Calculated properties

compound  space group  case  functional  result
VTiSi₂  P2/m, monoclinic  -  HSE06  density of states within about 0.2 eV of the Fermi level 0.371 states/eV per atom; mean Fermi velocity 5.803 10⁵ m/s
Al₂TiSi₂  P3̄m1, trigonal  -  HSE06  density of states within about 0.2 eV of the Fermi level 0.193 states/eV per atom
NbHfSi₂As₂  P4mm, tetragonal  -  MS1  density of states within about 0.2 eV of the Fermi level 0.240 states/eV per atom
AuW  Cmme, orthorhombic  -  LDA  density of states within about 0.2 eV of the Fermi level 0.596 states/eV per atom; mean Fermi velocity 5.118 10⁵ m/s
AgLaSb  I4₁md, tetragonal  -  r²SCAN  density of states within about 0.2 eV of the Fermi level 0.608 states/eV per atom; Drude plasma energy (mean over directions) 2.608 eV; Drude plasma energy (in the basal plane) 2.883 eV; Drude plasma energy (along c) 1.945 eV; resistivity times mean free path, ρλ (mean over directions) 25.40 10⁻¹⁶ Ω m²; resistivity times mean free path, ρλ (in the basal plane) 20.91 10⁻¹⁶ Ω m²
TiHf₃CN₃  Pmmm, orthorhombic  -  LDA  density of states within about 0.2 eV of the Fermi level 0.344 states/eV per atom
Hf2NSe  R3m  -  optB88-vdW  density of states within about 0.2 eV of the Fermi level 0.587 states/eV per atom; mean Fermi velocity 4.496 10⁵ m/s
Al₃Cu₂PtRu₂  Cmm2, orthorhombic  -  HSE06  density of states within about 0.2 eV of the Fermi level 0.410 states/eV per atom
V4Cr  R-3m  +2.25% shear strain between [11-20] and [0001]  GGA-PBEsol  density of states within about 0.2 eV of the Fermi level 1.369 states/eV per atom; energy relative to the unstrained cell 1.664 meV/atom; shear stress 1.747 GPa
Au₃Nb  P4/mmm, tetragonal  -  LDA  density of states within about 0.2 eV of the Fermi level 0.574 states/eV per atom; mean Fermi velocity 5.945 10⁵ m/s
GaCuMg  I4mm, tetragonal  on the lattice of MgPdGa  HSEsol  density of states within about 0.2 eV of the Fermi level 0.275 states/eV per atom; mean Fermi velocity 10.62 10⁵ m/s
D022 TaPd3  I4/mmm  +3.6% uniaxial strain along [100], other dimensions held  GGA-PBEsol  density of states within about 0.2 eV of the Fermi level 0.378 states/eV per atom; mean Fermi velocity 5.113 10⁵ m/s; energy relative to the unstrained cell 18.44 meV/atom; uniaxial stress, positive in tension 10.51 GPa
Al₂HfSi  I4̄m2, tetragonal  -  PBEsol+SOC  density of states within about 0.2 eV of the Fermi level 0.241 states/eV per atom; mean Fermi velocity 5.104 10⁵ m/s
Rh₂Re  Cmcm, orthorhombic  +1% biaxial strain in the (010) plane  r²SCAN  density of states within about 0.2 eV of the Fermi level 0.619 states/eV per atom; energy relative to the unstrained cell 5.693 meV/atom; mean in-plane stress, positive in tension 6.371 GPa
CuNiTe  F4̄3m, cubic  at 5 GPa  TM  density of states within about 0.2 eV of the Fermi level 0.465 states/eV per atom; mean Fermi velocity 6.615 10⁵ m/s
Mo₂ZrC₂  Immm, orthorhombic  -  LDA  density of states within about 0.2 eV of the Fermi level 0.571 states/eV per atom